Calculated properties

At the DFT (r2SCAN) level, orthorhombic Ir5Pt [Cmmm, no. 65] (+2% biaxial strain in the (001) plane, other dimensions held) shows a nearest-neighbor distance averaged over all atoms of 2.717 Å, a shortest Ir–neighbor distance in the first coordination shell of 2.699 Å and a maximum distance from Ir to its first-shell neighbors of 2.829 Å.

At the hybrid DFT (HSE06) level, monoclinic TiZn2Ge [C2/m, no. 12] shows a calculated E_gap of 0.0 eV.

At the DFT (PBEsol) level, orthorhombic TaNbCN [Pmma, no. 51] shows a lowest zone-center optical phonon frequency (negative if imaginary) of 130.3 cm⁻¹, an electron-phonon coupling constant λ of 0.525 and an electronic mean free path ℓ at 300 K of 5.470 nm.

According to AM05, Cu7Ge [Fm-3m] (+2.25% shear strain between [110] and [001]) has a density of electronic states g(E) within roughly 0.2 eV on either side of the Fermi level of 0.264 states/eV per atom, a strain energy of 2.076 meV atom⁻¹ and a shear stress component of 2.338 GPa.

At the PET-MAD-S 1.6 (machine-learned potential) level, GaVO4 [C2/m] shows a bulk modulus K of 151 GPa.

According to WC, MgGeN2 [I-42d] has a mean atomic volume of 12 Å³ per atom.

At the MACE-MPA-0 (machine-learned potential) level, monoclinic Ge2BiInTe5 [Cm, no. 8] shows a ΔH_f of -0.2 eV per atom.

According to hybrid DFT (HSE06), ScAg2InO4 [P-3m1] has a calculated E_gap of 2.2 eV.

At the rev-vdW-DF2 level, hexagonal close-packed Lu shows a density of electronic states g(E) within roughly 0.2 eV on either side of the Fermi level of 1.658 states/eV per atom and a mean Fermi velocity ⟨v_F⟩ of 2.999 10⁵ m/s.

At the HSE12s level, monoclinic ordered SnSe1.5S0.5 [C2, no. 5] (remark: doubtful: it includes the strain energy of another functional's geometry) shows an excess enthalpy over a mechanical mixture of I-42d SnSe2 and I-42d SnS2 of 1.847 meV atom⁻¹.

According to rVV10, orthorhombic SnMoS4 [Amm2, no. 38] has a density of electronic states g(E) within roughly 0.2 eV on either side of the Fermi level of 0.469 states/eV per atom.

At the PET-OMAD-S (machine-learned potential) level, tetragonal Ta2Co [I4/mcm, no. 140] (+2% biaxial strain in the (110) plane) shows a strain energy of 8.651 meV atom⁻¹ and an average of the two in-plane principal stresses (tension taken as positive) of 4.511 GPa.

At the optB88-vdW level, SrMg5Pd2 [Immm] shows a density of electronic states g(E) within roughly 0.4 eV on either side of the Fermi level of 0.482 states/eV per atom.

At the DFT (LDA) level, cubic Hf3TaCN3 [Pm-3m, no. 221] shows a mean atomic volume of 11 Å³ per atom.

According to DFT (PBEsol), tetragonal ordered Mg0.75Cd0.125Zn0.125S [P4/mmm, no. 123] has a mean atomic volume of 18 Å³ per atom.

At the PET-MAD-S 1.6 (machine-learned potential) level, tetragonal V3Si2 [P4/mbm, no. 127] (remark: without LO-TO splitting) shows a highest phonon wavenumber at q = 0 (without LO–TO splitting) of 522 cm⁻¹.

At the r2SCAN+D3(BJ) level, rhombohedral Sc3YO6 [R-3, no. 148] shows a mean atomic volume of 13 Å³ per atom.

At the hybrid DFT (HSE06) level, Rb2ThPbSeS3 [Pm] (on the lattice of K2ThPbSeS3) shows a calculated E_gap of 2.4 eV.

According to AK13, monoclinic CaCdC4N4S4 [C2, no. 5] (remark: doubtful) has a conduction-band effective mass of 2.47 m_e.

At the hybrid DFT (HSE06) level, hexagonal Sc3Co [P63/mmc, no. 194] (on the lattice of Sc3Sn) shows a spin polarisation of the electronic states near the Fermi level of 2.35 % and a maximum local spin moment of 2.220 μ_B.

According to r2SCAN+rVV10, monoclinic VCo [P2/m, no. 10] has a density of electronic states g(E) within roughly 0.4 eV on either side of the Fermi level of 0.819 states/eV per atom.

At the DFT (r2SCAN) level, tetragonal ordered In0.25Ga0.5Al0.25As [I-42m, no. 121] shows a calculated smallest direct gap of 0.983 eV.

According to DFT (r2SCAN), orthorhombic Hf3InN [Cmcm, no. 63] has a ΔH_f of -1.0 eV per atom.

According to DFT (r2SCAN), cubic ordered Mg0.25Hg0.75Te [P-43m, no. 215] has a density ρ of 6.724 g/cm³, a nearest-neighbor distance averaged over all atoms of 2.818 Å, an a-axis length of 6.547 Å and an average Te-site bond length (4 nearest neighbors) of 2.835 Å.